interstitial H near the interface of amorphous Al2O3 on amorphous InGa3Zn2O8, 3.0 Å into the amorphous InGa3Zn2O8 from interface 2, bonded to 1 O at charge +1, bonded to 1 Ga + 1 In at charge -1 | TASK (remark: one site in one model; a metastable level in HSE06; the glass itself may hold the carrier; not converged with the cell's size; the same calculation in HSE06 missed its lab check) | E$_{t}$ − E$_{v}$ (0/-1), a-InGa$_{3}$Zn$_{2}$O$_{8}$: 0.00 eV